{"compound": "aqueous ligand substitution [TeO(OH)5]⁻ + C3H4O4 → [Te(C3H2O4)(OH)5]⁻ + H2O", "system": "ligand, in any protonation state: malonate", "method": "DLPNO-CCSD(T)/CBS//B3LYP-D4 plus ωB97M-V/SMD solvation with no outer waters", "remark": "not checked against measurements, and ωB97M-V/SMD's mean absolute error on binding constants is 8.1 log units", "log K_eq at 25 °C": 1.5}
{"compound": "the aqueous equilibrium [TiOCl2(H2O)3] + Cl⁻ + H⁺ ⇌ [TiCl3(OH)(H2O)2] + H2O", "method": "PBE0-D3(BJ)/SMD//B3LYP-D4 with 12 explicit outer waters", "remark": "not checked against measurements, and ωB97M-V/SMD's mean absolute error on binding constants is 1.8 log units", "log K_eq at 25 °C": -3.4}